Calculated properties

Calculations on orthorhombic TiTaNi2Si4 in Pmm2, orthorhombic with MACE-MPA-0 (machine-learned potential) yield a θ_D from the mean sound velocity of 431.2 K.

With GGA-PBEsol, we obtain for orthorhombic Ca3Zn in Pnma, orthorhombic a θ_D from the mean sound velocity of 214.2 K.